GGA-PBEsol predicts that AuCu4 [Immm] has a N(E) within ~0.2 eV of E_F of 0.293 states/eV per atom, a VRH shear modulus G of 51.82 GPa, a Young's modulus E in the Hill approximation of 141.0 GPa, a Poisson's ratio (Hill) of 0.361, an isotropic aggregate V_P of 4.464 km/s and a polycrystalline transverse sound velocity of 2.084 km/s. r2SCAN meta-GGA gives a neutral Ge vacancy (site 3 of 5) in Ba7Al4Ge9 [Fmm2] (40-atom cell) an average outward relaxation of the first-neighbor shell around the defect of -0.119 Å and a maximum host-atom displacement of 0.329 Å.